Sc2OsAu (P4/mmm) by HSE → N(E) within ~0.2 eV of EF 0.345 states/eV per atom, Fermi velocity averaged over the Fermi surface 7.348 10⁵ m/s, isotropic shear modulus μ (Hill approximation) 57.42 GPa, Young's modulus E in the Hill approximation 150.6 GPa, elastic constant C11 239.9 GPa, elastic constant C12 86.71 GPa
PbMnWO6 (P312), on the lattice of BaMnWO6 by BEEF-vdW → net spin moment 0.33 μB/atom
Ta2MoWSi2C6 (Cm), -1.2% biaxial strain in the (001) plane by r²SCAN → atomic volume 12.2 Å3/atom
CB4Cl6O (R3m), [11-20], [0001] shear strain component = +3% by rVV10 → total energy per atom referenced to zero strain 0.258 meV per atom, tangential stress 0.133 GPa
TiNbC (P-3m1), P-3m1 site ordering, fraction of unlike pairs = 25% by GGA-PBEsol → N(E) within ~0.4 eV of EF 0.768 states/eV per atom, energy measured from that of the P-3m1 ordering with an unlike-pair fraction of 12% 23.59 meV per atom
Ni3Se (Cmcm), in the Pd3Se lattice by AM05 → N(E) within ~0.2 eV of EF 1.829 states/eV per atom, highest spin moment of any atom 0.000 Bohr magnetons
Al5Zn (Pmma) by MACE-MPA-0 (machine-learned potential) → K0 74 GPa
InAlB2P4 (I-42m) by RPA@r2SCAN → formation energy per atom -0.19 eV per atom
Mn2Fe2PtNi3 (I4mm) by GGA-PBEsol (remark: without LO-TO splitting) → top zone-centre optical mode 286 cm⁻¹
CuAu2Sn4 (R-3m) by GGA-PBEsol → elastic constant C33 124.2 GPa, elastic constant C44 22.66 GPa, Poisson's ratio (Voigt–Reuss–Hill average) 0.392, polycrystalline longitudinal sound velocity 3.332 km s⁻¹, S-wave velocity of the polycrystalline material 1.405 km s⁻¹, Debye temperature derived from elastic moduli 168.0 K
K4Cu2AsSb (Amm2), uniaxially strained by -3% along [100], zero transverse strain by DD-RSH-CAM → calculated direct gap Eg,dir 2.307 eV
ScAgCuAl (F-43m) by SCAN → atomic volume 16.0 Å3/atom
Zr2C (P-3m1) by HSE → formation energy per atom -0.73 eV per atom
Ba2WInO6 (Fm-3m) by PET-MAD-S 1.6 (machine-learned potential) → polycrystalline longitudinal sound velocity 5.691 km s⁻¹, S-wave velocity of the polycrystalline material 3.237 km s⁻¹, Debye temperature derived from elastic moduli 443.9 K
Ti2TaNbCo2Al10 (I4/mmm) by r²SCAN → formation energy per atom -0.26 eV per atom
In2TeS (Ima2), ε_biax = +1.2% in the (001) plane by r2SCAN+rVV10 → calculated direct gap Eg,dir 0.238 eV